Formula; Space group; Case; experiment; Functional; Result
tetragonal NbVO5; P4/n; -; -; r2SCAN; "shear modulus 47 GPa; Young's modulus 102 GPa"
orthorhombic ordered GaSb0.75As0.25; Pmn21; -; -; r2SCAN+rVV10; "density 5.56 g/cm³; energy above competing phases 23 meV/atom; cohesive energy 3.18 eV/atom"
Zr4Pt13Au3; P-3m1; (0001) surface, slab: large; -; RPBE; adsorption energy of OH by RPBE 1.20 eV
tetragonal YNi3P3; I4/mmm; (001) surface plane; -; RPBE; adsorption energy of H by RPBE -0.24 eV
orthorhombic HfSiO4 (hafnium silicate); Cmcm; Na interstitial (Na_i); -; r2SCAN, against HSE06's band edges; "defect's donor level, below the conduction-band bottom 0.56 eV; defect's deepest level, from the nearer band edge 0.56 eV"
orthorhombic BaAu2GeSe4; I222; -; -; r2SCAN+rVV10; bulk modulus 34 GPa
orthorhombic InI (indium(I) iodide); Cmcm; (001) surface plane; -; r2SCAN+rVV10; surface energy 0.27 J/m²
monoclinic Ag2HgSiSeS3; Cm; -; -; r2SCAN; bulk modulus 54 GPa
ZnAlReO3N; P-4m2; -; -; DD-r2SCANH with spin-orbit coupling; excess of the least direct gap over the band gap by DD-r2SCANH 0.05 eV
tetragonal Ba4CaGe2Bi; I4/mcm; -; -; r2SCAN; volume 38.4 Å³ per atom
trigonal KSc2Hf3B8O2; P-3m1; -; -; r2SCAN; calculated band gap 0.00 eV
monoclinic W10Sb3Se17; Pm; -; -; r2SCAN+rVV10; volume 21.2 Å³ per atom
tetragonal SrNi2AlSi; P4/nmm; -; -; r2SCAN; bulk modulus 36 GPa
ilmenite-type zinc metasilicate; -; -; density 5.253 g/cm³ (ilmenite, X-ray density, powder X-ray diffraction); r2SCAN; "density 5.24 g/cm³; energy above competing phases 115 meV/atom; cohesive energy 5.31 eV/atom"
trigonal Sc4TiGe3; P-31m; (0001) surface plane; -; r2SCAN; surface energy 1.35 J/m²
CeN; Fm-3m; dilute O solute; -; r2SCAN; "heat of solution of O on N's site -6.51 eV; heat of solution of O on N's site at saturation -0.01 eV; change of volume by one atom of O on N's site -0.2 Å³"
Mg4Rh7Ge6; Im-3m; -; -; r2SCAN; bulk modulus 146 GPa
trigonal TlRuTeO6; P-31c; -; -; r2SCAN; "largest atomic moment 1.50 μB; magnetisation 0.00 T; lead of parallel spins over the best other order -37 meV per magnetic atom"
beta-silicon nitride; P63/m; -; "density 3.1 g/cm³ (β, ceramic, hot-pressed); Si3N4 (hexagonal): cohesive energy 5.93 eV per atom (atomization energy from thermochemical data at 298 K)"; r2SCAN; "density 3.20 g/cm³; energy above competing phases -500 meV/atom; cohesive energy 6.02 eV/atom"
monoclinic Hf2TaO5N; P21/c; -; -; HSE06; magnetic moment 0.00 μB per atom
Bi2HgO4; P21/c; O vacancy; -; the study of a defect in HSE06 (with r2SCAN's lattice and size correction); "defect's donor level by HSE06, below the conduction-band bottom 1.24 eV; distance of the anion vacancy's deepest level from a band edge, by HSE06 1.24 eV"
Mn5Co6Si; Immm; -; -; r2SCAN; formation energy -0.24 eV per atom
orthorhombic BaTm2O4; Cmcm; (131) surface plane; -; r2SCAN; surface energy 1.00 J/m²
cubic ReTeSe; F-43m; -; -; r2SCAN+rVV10; formation energy -0.31 eV per atom
monoclinic ThPa2Te9; P21/c; -; -; optB86b-vdW; "density 7.57 g/cm³; energy above competing phases 1 meV/atom; states at Fermi level 0.26 per eV per atom"
HfZrO4; P-1; -; -; r2SCAN; "shear modulus 74 GPa; Young's modulus 194 GPa"
zircon-type lutetium orthovanadate; I41/amd; -; density 6.23 g/cm³ (zircon type); r2SCAN+rVV10; "density 6.35 g/cm³; energy above competing phases -196 meV/atom; cohesive energy 6.78 eV/atom"
Ru3GaGeAs; Amm2; -; -; r2SCAN; bulk modulus 229 GPa
rhombohedral Cs2PbHf2O6; R3; -; -; r2SCAN; "density 7.17 g/cm³; energy above competing phases 35 meV/atom; cohesive energy 5.79 eV/atom"
monoclinic Lu6Sc5AlO18; Cm; (100) surface plane; -; r2SCAN; surface energy 1.21 J/m²
orthorhombic BeGa2SiN4; Pna21; (110) surface plane; -; r2SCAN; surface energy 1.83 J/m²
trigonal MnPt3Se7; P-3; -; -; r2SCAN+rVV10; "shear modulus 29 GPa; Young's modulus 73 GPa"